When a Ga atom (neighbours O at 1.79, 1.80, 1.85 and 1.87 Å; nearest metal Zn at 3.21 Å; 2.52 Å from the defect) at interstitial H (charge +1; as a hydroxyl; nearest metals Zn at 2.5 Å, Ga at 2.5 Å, Zn at 2.6 Å, Zn at 2.9 Å and Zn at 3.1 Å) in a-Ga-Zn-O (cation ratio Ga:Zn = 1:2) is calculated with HSE06 ΔSCF on r2SCAN geometries (remark: not checked against measurements; a learned potential made the glass; without the cell's charged background, about 0.2 eV higher per unit of positive charge), the ΔEB(Ga 2p) with respect to the pristine-film Ga average is 0.10 eV. When rhodium diffusing by the vacancy mechanism in tungsten silicide (WSi2) in I4/mmm (on Si's site, paired with a vacancy of Si) is calculated with RPBE on r2SCAN geometries (remark: the same calculation in r2SCAN missed its lab check; may not be converged with the cell's size; an upper bound), the diffusion activation energy at constant vacancy concentration is 0.51 eV. We ran rev-vdW-DF2 on the reaction Al(C2H5)(dmap)* → Al(C2H5)* + dmap* on Al-terminated Ni2Al3(10-11) (dmap: 1-dimethylamino-2-propoxide) (remark: DFT didn't follow the whole path) and found that its Al-O bond length in the transition state (breaking bond) is 2.64 Å, its modulus of the imaginary harmonic frequency of the transition structure on a rigid slab is 128 cm^-1 and its zero-point vibrational energy correction to the forward reaction barrier is -0.04 eV. When gaseous Co(CO)(NO)(NMe3) (name: carbonyl(nitrosyl)(trimethylamine)cobalt) is calculated with G0W0@ωB97X-D3(BJ)//ωB97X-D3(BJ) (remark: not checked against measurements; spin-contaminated), the BE of occupied level 19 (levels counted from the highest, degeneracies grouped) is 15.0 eV, the BE of occupied level 20 (levels counted from the highest, degeneracies grouped) is 15.1 eV, the BE of occupied level 21 (levels counted from the highest, degeneracies grouped) is 15.1 eV, the BE of occupied level 22 (levels counted from the highest, degeneracies grouped) is 15.2 eV, the BE of occupied level 23 (levels counted from the highest, degeneracies grouped) is 15.3 eV and the BE of occupied level 24 (levels counted from the highest, degeneracies grouped) is 16.0 eV. When an unsupported 6-cation-layer ZrO2 (101) slab cleaved from the tetragonal P42/nmc phase (indexed on a 3.6 × 3.6 × 5.2 Å cell, bare, doped with 2 Ga for Zr and 1 O vacancy per 45 Å² cell, dopants in the outermost cation layer) is calculated with one-shot HSE06 on r2SCAN+rVV10 orbitals and geometries (remark: not checked against measurements; the k-mesh can miss a band edge), the ionization energy of the surface near the dopants is 8.04 eV, the ionization energy at the surface far from the dopants is 7.90 eV, the electron affinity Eea of the film face nearer the dopant atoms is 2.88 eV, the χ (surface far from the dopants) is 2.74 eV and the computed band-gap energy (counting any surface states) is 5.16 eV. We ran r2SCAN meta-GGA on the carbon–aluminum complex (CO–AlHf) in ordered Hf0.5Zr0.5O2 in Pc (polar orthorhombic phase, Hf and Zr in alternate (001) planes, charge 0, at a 3-fold site of O, C1 symmetry, atom: the defect's Al, with 3 O and 1 C as neighbours) and found that its largest principal self-force constant with all other atoms frozen is 32.9 eV/Å², its on-site force constant along the intermediate principal axis (all other atoms fixed) is 20.6 eV/Å² and its on-site force constant along the softest direction (all other atoms fixed) is 11.2 eV/Å². When GaAs (F-43m) with Sn on 6.25% of the As sites (1.4×10²¹ cm⁻³) (periodic array of neutral dopants, at the undoped r2SCAN lattice, no spin-orbit coupling) is calculated with TASK on r2SCAN geometries (remark: not checked against measurements), the impurity potential seen by holes 0.29 eV from EV at a crystal momentum transfer of 0.78 Å⁻¹ (rms matrix element × V_cell) is 200 eV Å³. When the W-Ni compound WNi4 in I4/m is calculated with HSE06 hybrid DFT (remark: not checked against measurements; this method has a lower state, which isn't used), the total Fermi surface area, summed over both spins is 25.7 Å⁻², the vF (Fermi-surface average) is 4.25 ×10⁵ m/s and the DOS at EF is 0.488 states/(eV atom). When one Ir atom adsorbed on the Au(111) slab with an applied equibiaxial tensile strain of 3% is calculated with transition-state theory on RPBE with r2SCAN+rVV10's prefactor (remark: not checked against measurements; the adatom is metastable, as it's lower once it enters or rearranges the surface; functionals disagree on its spin; only a scale, as the barrier is under 3 kT), the adatom hop rate per path along the easy diffusion direction at 400 °C is 2e+11 s⁻¹. When an ordered monolayer of the thiol C6HF5S (R-SH → RS* + ½ H2, R = pentafluorophenyl) on bare Ni(111) (2.75 molecules per nm², 1 per cell) is calculated with optB88-vdW on rev-vdW-DF2 geometries (remark: not checked against measurements; noisy by about 0.05 eV), the work function Φ of the uncoated substrate is 5.38 eV. We ran BEEF-vdW on rev-vdW-DF2 geometries on an ordered monolayer of the carboxylic acid C12H24O2 (R-COOH → RCOO* + H*, R = undecyl, H* on a surface anion) on clean alpha-Al2O3 (0001) (2.56 molecules per nm², 1 per cell) (remark: this kind of calculation missed its lab check; such changes were mostly too negative) and found that its coating-induced vacuum level shift without band bending is -0.86 eV. We ran HSE06 hybrid DFT on the hydrogen–iron complex (H_i–Fe_Ga) in monoclinic gallium sesquioxide (on the Ga site with 6 O neighbours at a mean 2.00 Å, net spin 4 μB at charge +2 and 5 μB at charge +1) (remark: the pair isn't bound at some charges) and found that its (+2/+1) charge transition level above the VBM is 0.32 eV and its (+2/+1) charge transition level below the CBM is 3.89 eV. We ran r2SCAN meta-GGA on an In atom (bonded to 6 O; 3.68 Å from the defect) at an O vacancy holding one H (charge +1; as H on metal; the missing O was bonded to 1 In and 2 Ga; nearest metals Ga at 1.6 Å, In at 2.1 Å, Ga at 2.1 Å, In at 3.5 Å and Ga at 3.7 Å) in amorphous In-Ga oxide (In:Ga = 1:1) (remark: such values missed their lab check, which had only other elements; a learned potential made the glass) and found that its nuclear quadrupole interaction constant C_Q(¹¹⁵In) is -202 MHz and its ηQ is 0.34. When the gas-phase ligand exchange Sc(N(CH3)2)3 + Zn(C2H5)2 → Sc(N(CH3)2)2(C2H5) + Zn(N(CH3)2)(C2H5) is calculated with PW6B95-D3(BJ)//ωB97X-D3(BJ) (remark: not checked against measurements), the molar reaction enthalpy ΔrH at T = 298 K is 75.7 kJ/mol. We ran PBEsol on r2SCAN geometries on an interstitial Ir in porous organosilicate glass (SiCOH) (methyl:Si ratio 2:3) (Fermi level at mid-gap) (remark: not checked against measurements; the glass is a bond-switching model) and found that its charge state with the lowest formation energy is 0.00 e. When a palladium dopant on a gallium site (PdGa) in gallium mononitride (GaN) (charge +1, spin 1, about C3v symmetry, nucleus: Ga with 4 N at 1.93 to 1.98 Å, 3.18 Å from the atom with the most spin, mean of 3 alike) is calculated with r2SCAN on HSE06 geometries, the ⁶⁹Ga quadrupole coupling constant is 13.4 MHz and the local spin population from Voronoi analysis is -0.002 electrons. When the band of the symmetric Mo-C stretch of C bonded to three Mo, O and W (mixed with the symmetric Mo-O stretch of O bonded to C and three Mo; the lower in wavenumber of 2 such; one mode per cell) at the reacting site after the step W(CO)6 → W(CO)5* + CO* on clean Mo(110) (1.1 nm² cell) is calculated with r2SCAN+rVV10 (remark: such values missed their lab check in r2SCAN+rVV10; the product may have lower forms), the band position (harmonic approximation) is 305 cm^-1. We ran r2SCAN on HSE06 geometries on substitutional cobalt (CoC) in carbon (C) in Fd-3m (charge -1, spin 1, about C3v symmetry, nucleus: C with 4 C at 1.53 to 1.55 Å, 3.86 Å from the atom with the most spin, mean of 3 alike) and found that its local spin population from Voronoi analysis is 0.010 electrons. When an NbOI2-type monolayer of NbOI2 (at +4% strain along the halogen-bridged axis with the other axis held, uniform polarization reversal at fixed lattice) is calculated with r2SCAN meta-GGA (remark: not checked against measurements), the ferroelectric switching barrier is 21.77 meV per 8-atom cell. We ran r2SCAN meta-GGA on an O atom (bonded to 2 In and 2 Zn; 2.90 Å from the defect) at an O vacancy holding one H (charge +1; as H on metal; the missing O was bonded to 4 Zn; nearest metals Zn at 1.9 Å, Zn at 2.0 Å, Zn at 2.0 Å, Zn at 2.6 Å and In at 3.0 Å) in amorphous In-Zn oxide (In:Zn = 1:5) (remark: not checked against measurements; a learned potential made the glass; without the cell's charged background, about 0.2 eV higher per unit of positive charge; with the core hole its sign may differ) and found that its ΔEB(O 1s, initial state) with respect to the pristine-film O average is 0.18 eV and its O 1s binding energy shift in the initial-state approximation, relative to the same atom without the defect is 0.23 eV. We ran r2SCAN molecular dynamics on the Al recoil in aluminium nitride (AlN) in P6_3mc (wurtzite structure, bonded to 4 N, 192-atom cell at 0 K, kicked along [-0.52 1 -0.48 0.13], 41° from pointing at a bonded neighbour, on a line that passes 0.4 Å from the Al atom 3.1 Å ahead) (remark: not checked against measurements) and found that its Ed (any lasting lattice damage) is 59.0 eV and its displacement threshold Td for generating any Frenkel pair is 59.0 eV. We ran r2SCAN+rVV10 on polar orthorhombic ZrO2 (space group 29) with cation-site Gd at 12.5% and compensating O vacancies on 3.12% of the O sublattice ((001) film at 0% biaxial strain, one quasi-random Zr28Gd4O62 cell, uniform polarization reversal through the tetragonal structure) (remark: not checked against measurements; a more distorted form of the stress-free polar phase is lower; the tetragonal structure is distorted; the reversed state isn't stable) and found that its activation energy to reach the tetragonal phase is 8.1 meV per formula unit. We ran r2SCAN+rVV10 on ZrO2:Y,V (6.25 and 6.25 cat%, respectively) in the monoclinic P21/c phase (stress-free, one quasi-random Zr28Y2V2O64 cell) (remark: not checked against measurements) and found that its computed band-gap energy (counting any defect levels) is 2.19 eV. When the Ru(CH3)Cl(CO)3 adsorbate on the Al/Ru-terminated RuAl(110) facet is calculated with rev-vdW-DF2, the d_min(Ru–Al), adsorbate Ru to surface Al is 2.59 Å, the minimum Ru-Ru bond length between adsorbate and surface is 2.69 Å, the d_min(C–Ru), adsorbate C to surface Ru is 1.99 Å, the d_min(C–Al), adsorbate C to surface Al is 2.32 Å, the d_min(O–Ru), adsorbate O to surface Ru is 2.24 Å and the d_min(Cl–Ru), adsorbate Cl to surface Ru is 2.50 Å.